Calculations on a surface Mo atom (bonded to O and 10 Mo, and to F of the adsorbate; 1.2 Å below the adsorbate-free surface's top heavy atom; one of 3 alike) beside reacted ClF3 (split into Cl (on Mo) and 3 × F (on Mo)) on Mo(110) with half a monolayer of O adsorbed at three-fold hollows in a (2×1) pattern (at a coverage of 0.89/nm²) with r²SCAN ΔSCF on r²SCAN+rVV10 geometries (remark: its lab check passed, but had no case like this; other products may be lower) yield a BE(Mo 3d5/2) relative to the Fermi edge with single-line experimental calibration of 228.21 eV, a XPS chemical shift of Mo 3d5/2 from the substrate component of 0.31 eV, an initial-state contribution to the substrate-referenced molybdenum 3d5/2 binding-energy shift of 0.42 eV and a core-hole screening contribution to the Mo 3d5/2 BE shift relative to the substrate signal of -0.11 eV.